Calculated properties

Task: estimate the AM05 result for Li₆PAs (P6̄m2, no. 187) (biaxial ε_∥ = +3%, (101̄0) plane).
Answer: average electron effective mass 0.30 m0

Task: estimate the DFT-PBEsol result for Li2TaNbO6 (R3) (+1.6% biaxial strain in the (0001) plane).
Answer: average electron effective mass 1.19 m0

Task: estimate the DFT (r2SCAN) result for PbMg₃Se₂Te₂ (R3m, no. 160).
Answer: average electron effective mass 0.26 m0

Q: What does DFT (r2SCAN) give for HfSiC₂ (P6₃mc, no. 186)?
A: The average electron effective mass is 0.53 m0.

Q: What does DFT (LDA) give for Y2ScInN4 (P2/m) (-2.4% biaxial strain in the (001) plane)?
A: The average electron effective mass is 0.23 m0.

Q: What does rev-vdW-DF2 give for ZrPtS₄ (P2/m, no. 10) (+1.5% equibiaxial strain in (100), other strain components zero)?
A: The average electron effective mass is 0.44 m0.

Q: What does DFT-PBE give for SiGe₃S₈ (C2, no. 5)?
A: The average electron effective mass is 0.64 m0.

Q: What does DFT-PBEsol give for Al₆NP₅ (C222, no. 21) (remark: doubtful)?
A: The average electron effective mass is 0.28 m0.

Q: What does DFT (LDA) give for WMo₃S₈ (Pmm2, no. 25) (biaxial ε_∥ = +1%, (010) plane)?
A: The average electron effective mass is 0.62 m0.

Q: What does DFT (LDA) give for SrCaTi2O6 (P4mm) (+3.6% biaxial strain in the (001) plane, other dimensions held)?
A: The average electron effective mass is 0.65 m0.

Q: What does PW91 give for a freestanding sheet of W₂Se₃S?
A: The average electron effective mass is 0.36 m0.

Q: What does RPBE give for YScHf₂O₇ (C2, no. 5)?
A: The average electron effective mass is 0.55 m0.

Q: What does DFT-PBEsol give for Ba₂ZrPbO₆ (I4/m, no. 87) (biaxial ε_∥ = -0.8%, (001) plane)?
A: The average electron effective mass is 0.37 m0.

Task: estimate the DFT (LDA) result for Ba3SrTa2O9 (P-3m1) (-3% biaxial strain in the (0001) plane).
Answer: average electron effective mass 0.59 m0

Q: What does DFT-PBE give for Al₂PAs (R3m, no. 160)?
A: The average electron effective mass is 0.33 m0.

Task: estimate the DFT (r2SCAN) result for BeSc₂P₂S (P6̄m2, no. 187) (at 1.5 gigapascals).
Answer: average electron effective mass 0.61 m0